Computed values

1. monoclinic SrNiSi2O6 (space group C2/c, no. 15): PBEsol (remark: doubtful) hole mass (harmonic mean over directions) 8.089 m_e